Computed values

When Au3Ag4 (Immm) (+3.6% uniaxial strain along [010], other dimensions held) is calculated with MACE-MPA-0 (machine-learned potential) (remark: without LO-TO splitting), the highest zone-center phonon is 121 cm-1.